DFT results

Calculations on the reaction O-H* + MoO2Cl2 → O-MoO2Cl* + HCl at a full inhibitor layer of bis(dimethylamino)dimethylsilane (bound by SiMe2(NMe2)2 + H* → SiC4H12N* + C2H7N; 1.7 per nm²), less one molecule per cell, on amorphous HfO2 with 6.7 OH per 100 Å² of surface (1.19 nm² of surface per supercell) with r2SCAN+rVV10 (remark: not checked against measurements; one patch of a glass that a learned potential made) yield an E(adsorbed products) − E(separated reactants) of -1.08 eV and a ΔE_rxn (separated reactants → separated products) of -0.55 eV.

With optB88-vdW//r2SCAN+rVV10, we obtain for the reaction Co(CO)3(NO) → Co(CO)3(NO)* (between the inhibitors) at a full inhibitor layer of (dimethylamino)trimethylsilane (bound by SiMe3(NMe2) → SiC5H14N* + ½ H2; 1.9 per nm²) on bare Ru(0001) surface (1.57 nm² of surface per supercell) (remark: not checked against measurements; the inhibitors move aside, over an unknown barrier) an E(adsorbed products) − E(separated reactants) of -3.09 eV.

Calculations on the reaction C8H11O2Si* + H* → C6H6 + C2H6O2Si* at a full inhibitor layer of trimethoxy(phenyl)silane (bound by SiPh(OMe)3 + H* → SiC8H11O2* + CH4O; 1.8 per nm²) on amorphous Al2O3 with 7.2 OH per 100 Å² of surface (1.11 nm² of surface per supercell) with ωB97M-V//r2SCAN+rVV10 (remark: r2SCAN+rVV10 missed its lab check on layers' densities and losses; one patch of a glass that a learned potential made; the gaseous product is hardly bound there; the slab has a lower form) yield a reaction energy to the adsorbed products of 1.39 eV.

With optB88-vdW//r2SCAN+rVV10, we obtain for the reaction [C6H6N]* + WOCl4 → Cl* + [C6H6N]WOCl3* at a full inhibitor layer of aniline (bound by aniline → C6H6N* + ½ H2; 2.7 per nm²) on bare W(110) surface (1.48 nm² of surface per supercell) (remark: not checked against measurements) an E(adsorbed products) − E(separated reactants) of -1.45 eV.

Calculations on the reaction C8H18O3P* + H* → C8H18 + HO3P* at a full inhibitor layer of octylphosphonic acid (bound by OctPO3H2 + NH2* → PC8H18O3* + NH3; 4.3 per nm²) on amorphous Si3N4 surface with 4.3 NH2 nm⁻² and 4.3 NH nm⁻² (1.16 nm² of surface per supercell) with r2SCAN+rVV10 (remark: this method missed its lab check on layers' densities and losses; its edge-sharing tetrahedra may be unusually reactive; one patch of a glass that a learned potential made; other bonds change too; the slab has a lower form) yield a reaction energy to the adsorbed products of 2.62 eV, a ΔE_rxn to the separated products of 3.24 eV and an E_des of the gaseous product of 0.62 eV.

Calculations on the reaction RuCpEt(CO)2 → RuC9H10O2* (in which its C bonds to the surface's N; RuCpEt(CO)2 = dicarbonyl(cyclopentadienyl)(ethyl)ruthenium) on bare cubic TaN(100), distorted (1.54 nm² cell) with optB88-vdW//r2SCAN+rVV10 (remark: not checked against measurements; a structure isn't fully relaxed; its electronic state is in doubt; the ideal slab's distortion is peculiar to this cell) yield an energy of the adsorbed products relative to the separated reactants, with surface annealing of -2.50 eV.

Calculations on the reaction O-H* + Hf(NMe2)4 → O-Hf(NMe2)3* + HNMe2 (Hf(NMe2)4 = tetrakis(dimethylamido)hafnium) at a full inhibitor layer of aniline (bound by aniline → C6H6N* + H*; 1.4 per nm²) on dehydrated surface of amorphous SiO2 bearing strained, exposed Si centers and 1.4 free OH groups per square nanometer (1.45 nm² of surface per supercell) with optB88-vdW//r2SCAN+rVV10 (remark: not checked against measurements; one patch of a glass that a learned potential made; the slab has a lower form) yield an E(adsorbed products) − E(separated reactants) of -1.92 eV and a ΔE_rxn (separated reactants → separated products) of -1.67 eV.

With optB88-vdW//r2SCAN+rVV10, we obtain for the reaction Y(MeCp)3 → C18H20Y* + H* (by C-H scission, on the surface's metal atoms; Y(MeCp)3 = tris(methylcyclopentadienyl)yttrium) at a full inhibitor layer of aniline (bound by aniline → C6H6N* + ½ H2; 4.5 per nm²), less one molecule per cell, on bare TiN(100) surface (1.78 nm² of surface per supercell) (remark: not checked against measurements; other bonds change too) an E(adsorbed products) − E(separated reactants) of 0.70 eV.

Calculations on the reaction O-H* + MoCl5 → O-MoCl4* + HCl at a full inhibitor layer of ethanol (bound by EtOH + OH* → C2H5O* + H2O; 3.4 per nm²), less one molecule per cell, on amorphous WO3 slab with a surface OH density of 4.1 per nm², modeling the native oxide on tungsten (1.46 nm² of surface per supercell) with HSE06-D3(BJ)//r2SCAN+rVV10 (remark: not checked against measurements; one patch of a glass that a learned potential made) yield a ΔE_rxn (separated reactants → separated products) of 0.56 eV.

With r2SCAN+rVV10, we obtain for the reaction Hf(NMe2)4 → C8H23HfN4* + H* (by C-H scission; Hf(NMe2)4 = tetrakis(dimethylamido)hafnium) at a full inhibitor layer of acetic acid (bound by AcOH → C2H3O2* + ½ H2; 7.2 per nm²) on bare Pt(111) surface (1.67 nm² of surface per supercell) (remark: not checked against measurements; a product has no bond to the surface, and might desorb; includes a rearrangement of the surface; the inhibitors move aside, over an unknown barrier) an E(adsorbed products) − E(separated reactants) of -1.02 eV.

Calculations on the reaction MoO2(acac)2 → MoC10H14O5* + O* (MoO2(acac)2 = bis(acetylacetonato)dioxomolybdenum) on Si(100)-(2×1), with one H on each dimer atom (2.36 nm² cell) with r2SCAN+rVV10 (remark: not checked against measurements; other bonds change too) yield an E(adsorbed products) − E(separated reactants) of -1.62 eV.

Calculations on the reaction HfCp(NMe2)3 → Hf(NMe2)3* + C5H5* (HfCp(NMe2)3 = (cyclopentadienyl)tris(dimethylamido)hafnium) on bare NiAl(110) surface (0.92 nm² of surface per supercell) with RPBE//r2SCAN+rVV10 (remark: not checked against measurements) yield an energy of the adsorbed products relative to the separated reactants, with surface annealing of 1.69 eV.